DFT results

Calculations on ordered Sc0.25In0.75N in Pm-3m, #221 with LDA yield a ΘD (elastic) of 548.9 K. With PBE, we obtain for Hg2ZnS3 in Imm2 a ΘD (elastic) of 204.7 K. Calculations on HfGeSiN4 in Cc with PET-OMAD-S (machine-learned potential) yield a ΘD (elastic) of 494.2 K. Calculations on Ba5CaN2Sb2 in I4/mmm, #139 with MACE-MPA-0+D3(BJ) (machine-learned potential) yield a ΘD (elastic) of 225.4 K. With PBEsol, we obtain for MgHf2O5 in Cmcm, #63 a ΘD (elastic) of 426.5 K. With PET-OMat-S (machine-learned potential), we obtain for Sn2Pb2SSe2Te in Pmmm a ΘD (elastic) of 192.0 K. Calculations on ordered K2Se0.5S0.5 in P4/mmm, #123 with r²SCAN yield a ΘD (elastic) of 212.3 K. Calculations on K3NaTe2O6 in P-3, #147 with MACE-MPA-0 (machine-learned potential) yield a ΘD (elastic) of 247.2 K. With SevenNet-0 (machine-learned potential), we obtain for Sb2ScFeO6 in R3m, #160 (remark: not the ground state) a ΘD (elastic) of 300.2 K. With Stillinger-Weber (force field), we obtain for ZnCd3S4 in P-43m a ΘD (elastic) of 331.1 K. Calculations on Si7Ge3CSn3 in Cm, #8 with PET-MAD-S 1.6 (machine-learned potential) yield a ΘD (elastic) of 391.7 K. Calculations on ZrSiN2O in Cm with MACE-MPA-0 (machine-learned potential) yield a ΘD (elastic) of 501.7 K. Calculations on Li2NbBiO6 in R-3, #148 with r²SCAN yield a ΘD (elastic) of 549.0 K. Calculations on ordered CdS0.25Te0.75 in Pmm2, #25 with Stillinger-Weber (force field) yield a ΘD (elastic) of 210.5 K. Calculations on In2GaAlAs4 in Pmm2 with LDA yield a ΘD (elastic) of 291.1 K. With SevenNet-0 (machine-learned potential), we obtain for ZrHfGeSiO8 in Pmmm, #47 a ΘD (elastic) of 586.2 K. With PET-OMat-S (machine-learned potential), we obtain for Pd3Ni3Ge2Si in Pm, #6 a ΘD (elastic) of 315.2 K. With MACE-MPA-0 (machine-learned potential), we obtain for Ti2PdNiSi2 in Pmc21, #26 a ΘD (elastic) of 491.1 K. With PET-MAD-S 1.6 (machine-learned potential), we obtain for LiAg3Pd2H4 in Amm2, #38 a ΘD (elastic) of 208.5 K. Calculations on Mn3CoIr2Ge6 in Cmmm with MACE-MPA-0 (machine-learned potential) yield a ΘD (elastic) of 370.1 K. Calculations on PtAu in P4/mmm with r²SCAN yield a ΘD (elastic) of 176.0 K. With PBEsol, we obtain for In2GaAs2Sb in Cm, #8 a ΘD (elastic) of 241.6 K. Calculations on Ca3Ag3AsP2 in P-62m, #189 with AM05 yield a ΘD (elastic) of 355.5 K. Calculations on ScAlInGaO6 in R3, #146 with PBEsol yield a ΘD (elastic) of 610.2 K. With PBEsol, we obtain for AlIn5As6 in Cm (remark: doubtful) a ΘD (elastic) of 235.6 K. Calculations on CsSrBr2Cl in Pm, #6 with PET-MAD-S 1.6 (machine-learned potential) yield a ΘD (elastic) of 152.5 K. With PBE, we obtain for K2HCl in R-3m a ΘD (elastic) of 249.8 K. With RPBE, we obtain for Zn3Pb in Pm-3m, #221 a ΘD (elastic) of 155.9 K. With PET-OMat-S (machine-learned potential), we obtain for CoNiAl2 in P4/mmm, #123 a ΘD (elastic) of 487.7 K. With PBE, we obtain for ScHfRu2 in P4/mmm, #123 a ΘD (elastic) of 359.8 K. Calculations on Li2Zn2AsP in P-4m2, #115 with r²SCAN yield a ΘD (elastic) of 451.6 K. Calculations on Ta3AsP2 in Cm, #8 with MACE-MPA-0 (machine-learned potential) yield a ΘD (elastic) of 429.6 K.